amorphous SiO2 (4.1 F nm⁻²), etch step (*O)2SiF2 + F(g) → (*O)SiF3 + *O• (F• breaking the Si-O back bond, from the Si side), at a site where one Si atom starts bonded to F at 1.56, F at 1.58, O at 1.60, O at 1.61 Å, 1.45 nm² cell
functional: RPBE//r2SCAN+rVV10
remark: not checked against measurements; one patch of a glass that a learned potential made; one site of one small amorphous model; the surface is metastable, as it has a lower form
energy of adsorption before the reaction step (negative if bound): -0.18 eV
product energy with respect to the separated reactants: -0.48 eV
energy change of reaction from isolated reactants to product, best site found: -1.18 eV